crystal  space group  method  result
MoNiP₂  P6₃/mmc, hexagonal  DFT (PBE)  energy of formation -0.6 eV per atom
LiMnO₂Rb  P3m1, trigonal  DFT (r2SCAN)  volume 14 Å³ per atom
TiNb2GaC2  P63/mmc  DFT (r2SCAN)  density 6.98 g/cm³; energy above competing phases -28 meV/atom; cohesive energy 6.69 eV/atom; states at Fermi level 0.30 per eV per atom
Ge₂Li₆O₇  P1̄, triclinic  DFT (r2SCAN)  net moment 0.0 μB per atom